According to r²SCAN with HSE06 band edges, Ba4Ti3O10 (space group #42) (remark: only lower bounds) has a p-type pinning energy E_pin(p) − E_VBM of 1.12 eV and an n-type Fermi-level limit below the conduction band edge of -0.78 eV.

At the r²SCAN with HSE06 band edges level, Sr2ZnN2 (space group #139) shows a p-type pinning energy E_pin(p) − E_VBM of 0.71 eV and an n-type Fermi-level limit below the conduction band edge of -0.97 eV.

At the r²SCAN with HSE06 band edges level, K6Si2O7 (space group #14) (remark: only lower bounds) shows a p-type pinning energy E_pin(p) − E_VBM of 0.45 eV and an n-type Fermi-level limit below the conduction band edge of 0.76 eV.

According to r²SCAN+rVV10 with HSE06 band edges, Rb2Pd3Se4 (space group #70) (remark: only lower bounds) has a p-type pinning energy E_pin(p) − E_VBM of -0.77 eV and an n-type Fermi-level limit below the conduction band edge of -0.33 eV.

According to r²SCAN with HSE06 band edges, CuInW2O8 (space group #15) (remark: only lower bounds) has a p-type pinning energy E_pin(p) − E_VBM of 0.15 eV and an n-type Fermi-level limit below the conduction band edge of 0.93 eV.

According to r²SCAN with HSE06 band edges, Y2ScInS6 (space group R3) has a p-type pinning energy E_pin(p) − E_VBM of 0.83 eV and an n-type Fermi-level limit below the conduction band edge of 0.16 eV.

According to r²SCAN with HSE06 band edges, scheelite-type strontium chromate (remark: only lower bounds) has a p-type pinning energy E_pin(p) − E_VBM of 1.77 eV and an n-type Fermi-level limit below the conduction band edge of -0.62 eV.

At the r²SCAN with HSE06 band edges level, Hf2N2S (space group #71) shows a p-type pinning energy E_pin(p) − E_VBM of 0.47 eV and an n-type Fermi-level limit below the conduction band edge of -0.07 eV.